Sc occupying an Al site at the coincidence-site-lattice Σ3 (112)[1-10] symmetric tilt boundary in L1_2 Al$_3$Sc, substituting for Al 0.9 Å from the boundary plane, one antisite atom per 1.64 nm²; r2SCAN (remark: not checked against measurements); energy change on moving the solute from a substitutional site in bulk Al$_3$Sc to the segregation site -0.87 eV